{"compound": "cubic molybdenum", "space_group": "No. 229", "system": "Ca_Mo", "method": "RPBE on r2SCAN geometries", "remark": "not checked against measurements", "Ca defect formation energy (reference: elemental bulk Ca) [eV]": 2.78}
{"compound": "nitrided SiO₂ layer on (001)-oriented Si", "system": "added Cl atom (bonded to 1 Si at 2.06 Å; 0.5 Å into the amorphous SiO2 from the interface) at a Si dangling bond (backed by three Si) with added Cl (charge 0; 0.4 Å into the Si from the interface) in a stack", "method": "PBEsol ΔSCF on HSE06 geometries", "remark": "atoms' shifts narrowly missed their lab check; one small model of the interface", "Si-VBM-referenced Cl 2p3/2 binding energy Eb with single-line calibration to experiment [eV]": 198.76}
{"compound": "the reaction Hf(cyclo[CCHCHCHCH])Cl3* → HfCl3* + cyclo[CCHCHCHCH]* on Hf/N-terminated HfN(100)", "method": "RPBE//rev-vdW-DF2", "remark": "this method puts whole depositions too far uphill", "ΔE_rxn (species adsorbed separately) [eV]": 1.27}
{"compound": "reaction Sc(CH3)Cp2* + H* → ScCp2* + CH4* on Al/Sc-terminated Al3Sc(111)", "method": "harmonic transition-state theory on r2SCAN+rVV10//rev-vdW-DF2", "remark": "the same calculation in rev-vdW-DF2 missed its lab check on barriers; an adsorbate's ring lies on the surface, and has nearly left its metal; the barrier may be far too high, as the path may not begin at the reactant's lowest pose", "base-10 logarithm of the per-site forward rate constant in s⁻¹ at 200 °C and unit coverages": -1.5, "base-10 logarithm of the per-site forward rate constant in s⁻¹ at 300 °C and unit coverages": 1.3, "base-10 logarithm of the per-site forward rate constant in s⁻¹ at 400 °C and unit coverages": 3.2}